Computed values

When the etch step (*Si)SiCl3 + Cl(g) → *Si• + SiCl4(g) (Cl• breaking the last Si-Si back bond; once the site has reacted with 2 Cl2; Ge in place of one of the site's Si neighbours) on Si(100)-(2×1), with one Cl on each dimer atom (1.18 nm² cell) is calculated with transition-state theory on rev-vdW-DF2//r²SCAN+rVV10 (remark: r2SCAN+rVV10 missed its lab check on barriers; a lower path may exist; includes the strain of a crowded layer; semilocal DFT tends to lower or remove radicals' barriers), the log10 of the rate constant of crossing the barrier in s⁻¹ (from the adsorbed state, 25 °C) is 6.5, the log10 of the rate constant of crossing the barrier in s⁻¹ (from the adsorbed state, 250 °C) is 9.1 and the log10 of the rate constant of crossing the barrier in s⁻¹ (from the adsorbed state, 600 °C) is 10.4.

When the reaction SnH2* → Sn* + H2(g) (elimination from an adsorbed fragment; the group's H leaves with one of its own H atoms) bridging neighbouring atoms of two dimers in one row (Ge and Ge) on otherwise H-terminated 1 ML Ge on Si(001)-(2×1) (A = 2.36 nm² per surface cell) is calculated with transition-state theory on RPBE//r²SCAN+rVV10 (remark: not checked against measurements), the log10 of the rate constant of crossing the barrier in s⁻¹ (400 °C) is 2.8, the log10 of the rate constant of crossing the barrier in s⁻¹ (600 °C) is 5.2, the log10 of the rate constant of crossing the barrier in s⁻¹ (800 °C) is 6.8 and the log10 of the rate constant of crossing the barrier in s⁻¹ (1000 °C) is 7.9.

When the reaction O-WF5* + SiH4 → O-WHF4* + SiH3F (ligand swap with a co-reactant; following O-H* + WF6 → O-WF5* + HF; the grafted W is bonded to one O of the surface) on hydroxylated (101) surface of α-cristobalite SiO2, 4.9 OH nm⁻², all single silanols (A = 1.63 nm² per surface cell) is calculated with transition-state theory on rev-vdW-DF2//r²SCAN+rVV10 (remark: not checked against measurements), the log10 of the rate constant of crossing the barrier in s⁻¹ (from the adsorbed state, 300 °C) is 1.0 and the log10 of the rate constant of crossing the barrier in s⁻¹ (from the adsorbed state, 400 °C) is 2.4.